Relaxed structures from a DFT study of MoOCl3 adsorbed on Si-terminated Mo3Si(110) precovered with 17.7 Si per nm²

They can include metastable forms and reference structures, such as a clean host or a free molecule. Learned potentials proposed many of the starting structures, and made any amorphous part.

A slab (Cl3Mo49OSi48), relaxed in rev-vdW-DF2 with the first 32 atoms held:
101
Lattice="11.9807 0 0 -3.9936 11.2955 0 0 0 25" pbc="T T F"
Si 5.99 0 6
Si 9.984 1.412 6
Si 1.997 2.824 6
Si 5.99 4.236 6
Si -1.997 5.648 6
Si 1.997 7.06 6
Si 5.99 8.472 6
Si -1.997 9.884 6
Mo 0.499 0.706 6.865
Mo 3.494 0.706 6.865
Mo -0.499 3.53 6.865
Mo 8.486 3.53 6.865
Mo 4.493 6.354 6.865
Mo 7.488 6.354 6.865
Mo 0.499 9.178 6.865
Mo 3.494 9.178 6.865
Mo 7.987 0.706 7.729
Mo 5.99 2.118 7.729
Mo 3.994 3.53 7.729
Mo 1.997 4.942 7.729
Mo 0 6.354 7.729
Mo -1.997 7.766 7.729
Mo 7.987 9.178 7.729
Mo 5.99 10.589 7.729
Mo 1.498 2.118 8.594
Mo 10.483 2.118 8.594
Mo 6.489 4.942 8.594
Mo 9.485 4.942 8.594
Mo 2.496 7.766 8.594
Mo 5.491 7.766 8.594
Mo -1.498 10.589 8.594
Mo 1.498 10.589 8.594
Si 0.001 8.489 9.42
Si 3.995 9.877 9.436
Si 0.007 0.011 9.459
Si 3.976 1.409 9.459
Si 7.988 2.844 9.466
Si -0.007 4.217 9.458
Si 4.01 5.646 9.466
Si 7.982 7.052 9.477
Mo 9.463 0.699 10.321
Mo 6.517 0.769 10.29
Mo 5.446 3.473 10.302
Mo 2.538 3.561 10.327
Mo 1.475 6.283 10.265
Mo -1.458 6.39 10.273
Mo -2.528 9.135 10.294
Mo 6.5 9.222 10.299
Mo 1.983 9.178 11.113
Mo 1.984 0.699 11.207
Mo 0.005 2.129 11.159
Mo 9.993 3.525 11.183
Mo 8.027 4.95 11.188
Mo 5.998 6.375 11.21
Mo 3.978 7.743 11.184
Mo 0.001 10.621 11.158
Mo -0.427 7.897 12.016
Mo 4.409 10.485 12.078
Mo 7.567 10.686 12.115
Mo 7.497 2.207 12.157
Mo 0.511 4.856 12.153
Mo 3.557 5.011 12.191
Mo 8.447 7.698 12.185
Mo 4.405 2.019 12.264
Si 6.125 0.032 12.675
Si 5.89 4.142 12.69
Si -1.809 5.843 12.734
Si 1.828 7.032 12.652
Si -2.031 9.757 12.734
Si 2.008 2.873 12.788
Si 6.112 8.627 12.752
Si 9.786 1.143 12.963
Si -0.859 3.196 13.476
Si 7.287 5.912 13.492
Si 3.346 8.774 13.543
Si 0.765 9.576 13.537
Si 0.436 1.109 13.634
Si 4.741 6.701 13.63
Si 3.269 0.295 13.668
Si 8.713 3.83 13.664
Si 5.891 1.773 14.302
Si 3.904 3.529 14.438
Si 2.371 5.554 14.443
Si 8.082 9.562 14.403
Si 4.448 10.876 14.59
O 9.379 1.074 14.734
Si -0.418 7.857 14.687
Si 0.421 4.405 15.012
Si 8.515 7.271 14.975
Si -1.656 5.617 15.149
Si 5.832 8.976 15.139
Si 1.783 2.359 15.299
Si 6.113 4.214 15.306
Si -1.594 9.998 15.303
Si 2.018 7.848 15.382
Mo 7.808 2.376 15.572
Si 6.191 6.608 15.623
Si 2.496 11.199 15.865
Cl 9.376 4.117 16.768
Cl 6.188 3.325 17.356
Cl 7.961 0.737 17.494

A slab (Cl3Mo49OSi48), relaxed in rev-vdW-DF2 with the first 32 atoms held:
101
Lattice="11.9807 0 0 -3.9936 11.2955 0 0 0 25" pbc="T T F"
Si 5.99 0 6
Si 9.984 1.412 6
Si 1.997 2.824 6
Si 5.99 4.236 6
Si -1.997 5.648 6
Si 1.997 7.06 6
Si 5.99 8.472 6
Si -1.997 9.884 6
Mo 0.499 0.706 6.865
Mo 3.494 0.706 6.865
Mo -0.499 3.53 6.865
Mo 8.486 3.53 6.865
Mo 4.493 6.354 6.865
Mo 7.488 6.354 6.865
Mo 0.499 9.178 6.865
Mo 3.494 9.178 6.865
Mo 7.987 0.706 7.729
Mo 5.99 2.118 7.729
Mo 3.994 3.53 7.729
Mo 1.997 4.942 7.729
Mo 0 6.354 7.729
Mo -1.997 7.766 7.729
Mo 7.987 9.178 7.729
Mo 5.99 10.589 7.729
Mo 1.498 2.118 8.594
Mo 10.483 2.118 8.594
Mo 6.489 4.942 8.594
Mo 9.485 4.942 8.594
Mo 2.496 7.766 8.594
Mo 5.491 7.766 8.594
Mo -1.498 10.589 8.594
Mo 1.498 10.589 8.594
Si 0.004 4.244 9.435
Si -0.002 8.474 9.444
Si 3.982 9.861 9.434
Si 0.015 0.003 9.46
Si 3.979 1.392 9.465
Si 7.974 2.844 9.462
Si 4.01 5.653 9.464
Si 7.97 7.042 9.467
Mo 9.445 0.671 10.268
Mo 6.518 0.768 10.311
Mo 5.462 3.482 10.307
Mo 2.541 3.582 10.286
Mo 1.498 6.345 10.349
Mo -1.491 6.389 10.296
Mo -2.547 9.128 10.299
Mo 6.543 9.22 10.295
Mo -0.018 2.117 11.13
Mo 9.957 3.519 11.13
Mo 1.992 9.148 11.125
Mo 1.982 0.691 11.21
Mo 7.978 4.947 11.227
Mo 5.995 6.352 11.217
Mo 3.977 7.729 11.162
Mo 0.008 10.573 11.171
Mo 4.449 10.508 12.034
Mo 0.428 4.825 12.068
Mo -0.395 7.762 12.111
Mo 4.395 2.038 12.174
Mo 3.504 5.034 12.181
Mo 8.426 7.741 12.198
Mo 7.536 10.717 12.244
Mo 7.541 2.172 12.29
Si 6.041 0.051 12.722
Si 9.927 1.327 12.698
Si 1.981 2.938 12.665
Si -1.932 5.738 12.705
Si 6.061 8.614 12.704
Si -1.922 9.692 12.685
Si 5.859 4.129 12.759
Si 1.717 6.689 13.244
Si 3.267 8.855 13.385
Si 3.304 0.354 13.549
Si 4.862 6.705 13.546
Si 0.815 9.393 13.508
Si 0.673 1.139 13.611
Si -0.905 3.266 13.552
Si 8.738 3.859 13.717
Si 7.297 5.933 13.651
Si 8.063 0.578 14.303
Si 5.975 10.523 14.323
Si 3.664 3.137 14.399
Si 8.445 9.644 14.431
Si 5.948 2.189 14.452
Si 0.782 4.693 14.618
Si -1.239 6.981 14.654
Si 3.517 5.419 14.958
Si 8.295 7.42 15.212
Si 5.974 4.532 15.341
Si 5.663 8.298 15.285
Si 2.054 10.97 15.28
Si 1.516 2.533 15.47
O -0.299 5.74 15.48
Si -1.521 10.578 15.489
Si 0.054 8.665 15.727
Si 3.153 8.588 15.762
Mo 1.631 6.607 16.125
Cl 1.604 4.77 17.679
Cl 3.33 7.48 17.811
Cl -0.005 7.985 17.833

A slab (Cl3Mo49OSi48, net moment 0.8 μB), relaxed in rev-vdW-DF2 with the first 32 atoms held:
101
Lattice="11.9807 0 0 -3.9936 11.2955 0 0 0 25" pbc="T T F"
Si 5.99 0 6
Si 9.984 1.412 6
Si 1.997 2.824 6
Si 5.99 4.236 6
Si -1.997 5.648 6
Si 1.997 7.06 6
Si 5.99 8.472 6
Si -1.997 9.884 6
Mo 0.499 0.706 6.865
Mo 3.494 0.706 6.865
Mo -0.499 3.53 6.865
Mo 8.486 3.53 6.865
Mo 4.493 6.354 6.865
Mo 7.488 6.354 6.865
Mo 0.499 9.178 6.865
Mo 3.494 9.178 6.865
Mo 7.987 0.706 7.729
Mo 5.99 2.118 7.729
Mo 3.994 3.53 7.729
Mo 1.997 4.942 7.729
Mo 0 6.354 7.729
Mo -1.997 7.766 7.729
Mo 7.987 9.178 7.729
Mo 5.99 10.589 7.729
Mo 1.498 2.118 8.594
Mo 10.483 2.118 8.594
Mo 6.489 4.942 8.594
Mo 9.485 4.942 8.594
Mo 2.496 7.766 8.594
Mo 5.491 7.766 8.594
Mo -1.498 10.589 8.594
Mo 1.498 10.589 8.594
Si 0 4.235 9.447
Si 4.012 5.65 9.447
Si -0.008 8.487 9.445
Si 3.996 9.865 9.437
Si 0.012 0.011 9.463
Si 3.972 1.398 9.466
Si 8 2.848 9.462
Si 7.975 7.048 9.482
Mo 9.456 0.673 10.291
Mo 6.536 0.753 10.277
Mo 5.471 3.461 10.293
Mo 2.555 3.576 10.299
Mo 1.47 6.298 10.293
Mo -1.474 6.425 10.3
Mo -2.562 9.13 10.339
Mo 6.528 9.216 10.31
Mo 10.004 3.577 11.149
Mo 1.98 9.148 11.119
Mo 1.985 0.708 11.211
Mo 0.013 2.159 11.155
Mo 7.991 4.961 11.217
Mo 5.973 6.341 11.209
Mo 3.969 7.727 11.158
Mo -0.004 10.591 11.157
Mo -0.444 7.838 12.148
Mo 4.446 10.439 12.123
Mo 4.44 2.038 12.237
Mo 7.595 2.169 12.215
Mo 0.503 4.879 12.168
Mo 3.577 5.027 12.16
Mo 7.522 10.707 12.197
Mo 8.357 7.757 12.303
Si 6.042 0.097 12.646
Si 9.959 1.338 12.689
Si 2.041 2.924 12.722
Si 5.941 4.125 12.701
Si -1.909 5.772 12.679
Si 1.907 7.02 12.709
Si 5.974 8.51 12.669
Si -1.979 9.778 12.707
Si 0.72 9.622 13.488
Si 0.646 1.105 13.635
Si -0.822 3.191 13.579
Si 3.14 8.969 13.557
Si 3.216 0.446 13.719
Si 8.808 3.724 13.707
Si 7.429 5.775 13.675
Si 4.932 6.409 13.83
Si 7.991 0.564 14.174
Si 2.165 5.254 14.316
Si 6.002 10.456 14.309
Si 6.01 2.197 14.386
Si 3.872 3.511 14.399
Si 8.483 9.743 14.489
Si -1.332 6.455 14.859
Si 8.399 7.463 15.074
Si 0.172 4.479 15.243
Si 0.22 8.151 15.224
Si 6.106 8.185 15.188
Si 1.803 2.433 15.322
Si 2.533 7.426 15.297
Si 5.981 4.486 15.368
Si 6.118 0.121 15.735
Si -0.163 10.532 15.759
Mo 8.91 0.213 16.372
Cl 8.902 2.566 16.504
Cl 11.2 0.234 16.955
Cl 5.011 8.908 17.011
O 7.068 0.102 17.09

A slab (Cl3Mo49OSi48), relaxed in rev-vdW-DF2 with the first 32 atoms held:
101
Lattice="11.9807 0 0 -3.9936 11.2955 0 0 0 25" pbc="T T F"
Si 5.99 0 6
Si 9.984 1.412 6
Si 1.997 2.824 6
Si 5.99 4.236 6
Si -1.997 5.648 6
Si 1.997 7.06 6
Si 5.99 8.472 6
Si -1.997 9.884 6
Mo 0.499 0.706 6.865
Mo 3.494 0.706 6.865
Mo -0.499 3.53 6.865
Mo 8.486 3.53 6.865
Mo 4.493 6.354 6.865
Mo 7.488 6.354 6.865
Mo 0.499 9.178 6.865
Mo 3.494 9.178 6.865
Mo 7.987 0.706 7.729
Mo 5.99 2.118 7.729
Mo 3.994 3.53 7.729
Mo 1.997 4.942 7.729
Mo 0 6.354 7.729
Mo -1.997 7.766 7.729
Mo 7.987 9.178 7.729
Mo 5.99 10.589 7.729
Mo 1.498 2.118 8.594
Mo 10.483 2.118 8.594
Mo 6.489 4.942 8.594
Mo 9.485 4.942 8.594
Mo 2.496 7.766 8.594
Mo 5.491 7.766 8.594
Mo -1.498 10.589 8.594
Mo 1.498 10.589 8.594
Si 3.997 5.646 9.442
Si 0.005 8.494 9.441
Si 3.997 9.874 9.44
Si 0.012 0.021 9.468
Si 3.976 1.401 9.469
Si 7.989 2.845 9.469
Si -0.017 4.216 9.474
Si 7.989 7.049 9.46
Mo 9.456 0.696 10.314
Mo 6.518 0.764 10.295
Mo 5.442 3.473 10.296
Mo 2.527 3.556 10.308
Mo 1.471 6.297 10.274
Mo -1.465 6.392 10.289
Mo -2.528 9.142 10.298
Mo 6.546 9.232 10.273
Mo 5.995 6.332 11.14
Mo 2.005 9.183 11.14
Mo 1.97 0.68 11.229
Mo -0.01 2.114 11.18
Mo 9.981 3.513 11.23
Mo 8.026 4.958 11.184
Mo 3.973 7.731 11.163
Mo 0.019 10.627 11.181
Mo 4.479 10.46 12.035
Mo -0.428 7.883 12.051
Mo 7.495 2.201 12.158
Mo 0.514 4.878 12.15
Mo 3.555 5.02 12.159
Mo 8.444 7.717 12.19
Mo 7.497 10.685 12.203
Mo 4.41 2.039 12.252
Si 6.082 8.463 12.586
Si 6.211 0.03 12.72
Si 5.891 4.147 12.688
Si 1.842 7.058 12.688
Si -2.019 9.755 12.727
Si 2.016 2.897 12.762
Si -1.818 5.839 12.773
Si 9.748 1.175 12.95
Si -0.809 3.217 13.478
Si 7.193 5.969 13.492
Si 0.715 9.585 13.501
Si 3.207 0.376 13.643
Si 0.519 1.126 13.634
Si 8.675 3.931 13.612
Si 4.665 6.702 13.616
Si 3.357 8.846 13.57
Si 5.946 1.789 14.332
Si 3.925 3.499 14.422
Si 2.308 5.421 14.375
Si 5.818 9.792 14.437
Si 8.252 9.63 14.471
O 9.513 1.366 14.7
Si -0.368 7.899 14.78
Si 8.319 7.348 15.014
Si 0.304 4.46 15.08
Si -1.724 5.856 15.21
Si 8.355 0.129 15.318
Si 1.783 2.446 15.3
Si 6.077 4.297 15.281
Si 2.099 7.675 15.35
Si 1.947 10.851 15.283
Si -1.477 10.115 15.377
Mo 7.881 2.587 15.551
Si 6.002 6.66 15.641
Cl 9.364 4.516 16.84
Cl 8.725 0.901 17.371
Cl 6.293 3.279 17.368

A slab (Cl3Mo49OSi48), relaxed in rev-vdW-DF2 with the first 32 atoms held:
101
Lattice="11.9807 0 0 -3.9936 11.2955 0 0 0 25" pbc="T T F"
Si 5.99 0 6
Si 9.984 1.412 6
Si 1.997 2.824 6
Si 5.99 4.236 6
Si -1.997 5.648 6
Si 1.997 7.06 6
Si 5.99 8.472 6
Si -1.997 9.884 6
Mo 0.499 0.706 6.865
Mo 3.494 0.706 6.865
Mo -0.499 3.53 6.865
Mo 8.486 3.53 6.865
Mo 4.493 6.354 6.865
Mo 7.488 6.354 6.865
Mo 0.499 9.178 6.865
Mo 3.494 9.178 6.865
Mo 7.987 0.706 7.729
Mo 5.99 2.118 7.729
Mo 3.994 3.53 7.729
Mo 1.997 4.942 7.729
Mo 0 6.354 7.729
Mo -1.997 7.766 7.729
Mo 7.987 9.178 7.729
Mo 5.99 10.589 7.729
Mo 1.498 2.118 8.594
Mo 10.483 2.118 8.594
Mo 6.489 4.942 8.594
Mo 9.485 4.942 8.594
Mo 2.496 7.766 8.594
Mo 5.491 7.766 8.594
Mo -1.498 10.589 8.594
Mo 1.498 10.589 8.594
Si 0.002 8.482 9.437
Si 3.995 9.871 9.435
Si 0.007 0.011 9.463
Si 3.971 1.412 9.459
Si 7.987 2.841 9.454
Si -0.004 4.22 9.46
Si 4.004 5.645 9.47
Si 7.983 7.056 9.471
Mo 9.463 0.69 10.311
Mo 6.518 0.772 10.275
Mo 5.442 3.477 10.299
Mo 2.531 3.567 10.337
Mo 1.471 6.287 10.279
Mo -1.46 6.382 10.292
Mo -2.517 9.136 10.29
Mo 6.508 9.214 10.3
Mo 1.985 9.18 11.119
Mo 1.975 0.702 11.216
Mo -0.004 2.138 11.174
Mo 9.98 3.523 11.16
Mo 8.024 4.949 11.15
Mo 5.995 6.364 11.212
Mo 3.975 7.731 11.191
Mo 0.003 10.626 11.151
Mo -0.431 7.886 12.052
Mo 4.433 10.468 12.062
Mo 7.583 10.672 12.114
Mo 4.39 2.029 12.246
Mo 7.509 2.216 12.155
Mo 0.487 4.873 12.178
Mo 3.555 5.015 12.216
Mo 8.458 7.686 12.174
Si 6.173 0.064 12.649
Si 5.893 4.129 12.691
Si 1.837 7.027 12.673
Si -2.02 9.758 12.737
Si 1.999 2.886 12.798
Si -1.833 5.824 12.78
Si 6.119 8.613 12.759
Si 9.805 1.13 12.924
Si -0.893 3.219 13.495
Si 7.293 5.892 13.467
Si 3.337 8.789 13.532
Si 0.825 9.612 13.498
Si 0.448 1.112 13.641
Si 3.294 0.296 13.651
Si 8.725 3.845 13.678
Si 4.763 6.689 13.664
Si 5.92 1.789 14.24
Si 8.096 9.556 14.408
Si 3.915 3.504 14.463
Si 2.349 5.516 14.458
Si 4.465 10.864 14.597
O 9.46 1.01 14.683
Si -0.348 8.023 14.718
Si 8.625 7.238 14.867
Si 0.33 4.455 15.023
Si 5.865 8.929 15.167
Si 1.744 2.41 15.329
Si 6.186 4.136 15.32
Si -1.615 10.076 15.318
Si 2.096 7.841 15.382
Mo 7.932 2.302 15.572
Si -1.329 6.103 15.641
Si 6.292 6.557 15.631
Si 6.541 0.129 15.868
Cl 9.589 2.695 17.169
Cl 6.377 3.253 17.373
Cl -1.435 6.256 17.724
